{"formula": "Nb3V3Al2", "sg": "I4mm", "xc": "DFT (PBEsol)", "longitudinal sound speed in the polycrystalline material [km s⁻¹]": 5.922, "polycrystalline transverse sound velocity [km s⁻¹]": 2.768, "Debye temperature (elastic) [K]": 373.4}